Computed values

At the DFT-r2SCAN level, interstitial Be at the 90° Shockley partial in Si (Fd-3m) (Burgers vector 1/6⟨112⟩, line along ⟨110⟩, glide plane (111), core structure: glide set, with the single-period reconstruction, one defect per 15.4 Å of line) (remark: this method missed its lab check; the clean core has a lower form, which was corrected for) shows a defect–dislocation binding energy at EF = EV + 0.08 eV, positive for attraction of 0.67 eV and a defect–dislocation binding energy at EF = EV + 0.59 eV, positive for attraction of 1.18 eV.
According to HSE06-D3(BJ)//r2SCAN+rVV10, the reaction N-Ta(NMe2)4* + N2H4 → N-Ta(NMe2)3(NHNH2)* + HNMe2 (co-reactant's ligand exchange; following N-H* + Ta(NMe2)5 → N-Ta(NMe2)4* + HNMe2; the grafted Ta is bonded to one NH of the surface) on (0001)-oriented beta-Si3N4 with surface concentrations of 6.0 NH2/nm2 and 6.0 NH/nm2 (1.50 nm² cell) has a theoretical band gap of the thin slab before the reaction step (surface states included) of 4.13 eV, a position of the slab's highest filled level on the vacuum scale prior to the reaction step of -4.94 eV, an energy of the slab's lowest unoccupied state relative to the vacuum level before reaction of -0.81 eV, a theoretical band gap of the thin slab at the transition state (surface states included) of 3.78 eV, a theoretical electronic gap of the thin slab model with its surface states following the reaction and release of any volatile product of 3.89 eV and a top of the slab's occupied states referenced to vacuum after the step once any gaseous product has left of -4.61 eV.
At the DD-PBE0 on r2SCAN+rVV10 geometries level, an anatase TiO2 supercell of 16 formula units with 1 Ti replaced by In and 1 Li added interstitially (lowest arrangement found, stress-free, space group Pm) (remark: not checked against measurements; functionals give different space groups) shows a theoretical E_gap of 3.46 eV.
According to DD-r2SCAN, vanadium (V, which isn't a vacancy) on Mg's site in MgO (Fm-3m) (in its lowest form at each charge) (remark: not checked against measurements) has a (2+/1+) double donor level above the valence band of 2.39 eV, a d(ET − EV)/dp, +2/+1 level of -6 meV/GPa and a linear pressure coefficient of E_CBM − ε(+2/+1) of 71 meV/GPa.
According to DFT-HSE06, the oxygen-vacancy–fluorine complex near the interface of o-Hf0.5Zr0.5O2(100) grown on a-Al2O3 (0.7 Å into the amorphous Al2O3 from interface 1) (remark: one site in one model) has a total spin magnetization in charge state +1 of 0.00 μB, a distance from the F atom to its nearest bonded neighbor, Al, in the +1 charge state of 1.810 Å and a net atomic charge on the F atom from IAO population analysis, charge state +1 of -0.48 e.
According to r2SCAN+rVV10, the band of the rock of CH3 bonded to Si (mixed with the antisymmetric Si-C stretch of CH3 bonded to Si; the 2nd highest in wavenumber of 3 such; 2 modes per cell) at the reacting site after the step O-H* + SiMe3(NMe2) → O-SiMe3* + HNMe2 on (101)-oriented alpha-cristobalite SiO2 with 4.9 Q3 Si-OH surface sites per nm² (1.6 nm² cell) (remark: the product may have lower forms) has a fraction of the band's vibrational character from the assigned motion of 53 %.
According to r2SCAN ΔSCF on r2SCAN+rVV10 geometries, a Cl atom (bonded to Ta of the surface) of reacted GaCl3 (split into Cl2Ga (on Ta) and Cl (on Ta)) on uncovered, distorted (100) face of TaN in its cubic phase (coverage 0.65 per nm²) (remark: its lab check passed, but had no case like this; the thin slab distorts; the surface is metastable, as it has a lower form; the slab is probably too thin, so it may be 0.4 eV off; other products may be lower) has a BE(Cl 2p3/2) relative to the Fermi edge with single-line experimental calibration of 198.40 eV.
According to r2SCAN+rVV10, AlEt3 adsorbed on hydroxylated monoclinic HfO2(001), with 7.6 bridging OH per nm² (coverage 0.95 per nm², intact) has a surface distortion energy of 0.41 eV, a deformation energy of the adsorbate of 0.67 eV, an adsorbate-surface interaction energy relative to the deformed fragments of -3.05 eV and a ΔEc,nl on adsorption (nonlocal dispersion term) of -0.67 eV.